{"compound": "LuCu2Si2", "space_group": "I4/mmm", "method": "HSE06", "density of states within about 0.4 eV of the Fermi energy [states/eV per atom]": 0.173}
{"compound": "TaNbCo4", "space_group": "P-6m2", "system": "neutral Co vacancy (site 3 of 3), 36-atom cell", "method": "GGA-PBEsol", "density of states within about 0.4 eV of the Fermi energy [states/eV per atom]": 1.406, "near-EF spin polarization [%]": -6.13, "cell spin magnetic moment [Bohr magnetons]": 4.086, "maximum site-projected spin moment [Bohr magnetons]": 0.680}
{"compound": "Ca2PdAu", "space_group": "P4/mmm", "method": "r²SCAN", "density of states within about 0.4 eV of the Fermi energy [states/eV per atom]": 0.438}
{"compound": "ditantalum silicide", "space_group": "I4/mcm", "system": "Cu at the Si position (Cu_Si), 1 in 8", "method": "r²SCAN+SOC", "density of states within about 0.4 eV of the Fermi energy [states/eV per atom]": 0.510}
{"compound": "Ta4Mo3", "space_group": "I4/mmm", "system": "Hf at the Ta position (Hf_Ta) (14-fold site), 1 in 20", "method": "N12", "density of states within about 0.4 eV of the Fermi energy [states/eV per atom]": 0.960}
{"compound": "Cu2Cr3SbS8", "space_group": "R-3m", "method": "HSE06", "density of states within about 0.4 eV of the Fermi energy [states/eV per atom]": 0.095, "near-EF spin polarization [%]": 24.14, "maximum site-projected spin moment [Bohr magnetons]": 2.962}
{"compound": "TiCuAl6", "space_group": "P4/mmm", "system": "W at the Ti position (W_Ti), 1 in 4", "method": "r²SCAN", "density of states within about 0.4 eV of the Fermi energy [states/eV per atom]": 0.491}
{"compound": "B2 ruthenium monoaluminide", "space_group": "Pm-3m", "system": "Bi at the Ru position (Bi_Ru), 1 in 16", "method": "HSE12s", "density of states within about 0.4 eV of the Fermi energy [states/eV per atom]": 0.346}
{"compound": "Ag3Al4", "space_group": "R3m", "system": "Hg at the Al position (Hg_Al) (site 4 of 4), 1 in 16", "method": "r²SCAN", "density of states within about 0.4 eV of the Fermi energy [states/eV per atom]": 0.255}
{"compound": "MgCuSb", "space_group": "Pnma", "system": "Sn substituting for Sb, 1 in 16", "method": "r²SCAN", "density of states within about 0.4 eV of the Fermi energy [states/eV per atom]": 0.136}
{"compound": "Zr4MoIr3", "space_group": "I4/mmm", "system": "Co substituting for Ir (site 2 of 2), 1 in 12", "method": "r²SCAN", "density of states within about 0.4 eV of the Fermi energy [states/eV per atom]": 0.410, "near-EF spin polarization [%]": 10.57, "cell spin magnetic moment [Bohr magnetons]": 1.919, "maximum site-projected spin moment [Bohr magnetons]": 1.754}
{"compound": "Ca2Pt3AlGe4", "space_group": "P-4m2", "method": "r²SCAN-L", "density of states within about 0.4 eV of the Fermi energy [states/eV per atom]": 0.409}
{"compound": "Zr5Sn3P", "space_group": "P63/mcm", "method": "HISS", "density of states within about 0.4 eV of the Fermi energy [states/eV per atom]": 0.390}
{"compound": "SrMg2Rh2", "space_group": "I4/mmm", "system": "Al at the Mg position (Al_Mg), 1 in 10", "method": "LDA", "density of states within about 0.4 eV of the Fermi energy [states/eV per atom]": 0.446}
{"compound": "Mo2PtAl9", "space_group": "R3", "system": "Zn substituting for Al (site 3 of 5), 1 in 36", "method": "r²SCAN", "density of states within about 0.4 eV of the Fermi energy [states/eV per atom]": 0.385}
{"compound": "Sc2CuAl", "space_group": "P4/mmm", "system": "neutral vacancy on the Al sublattice (V_Al), 32-atom cell", "method": "HSE06", "density of states within about 0.4 eV of the Fermi energy [states/eV per atom]": 0.539}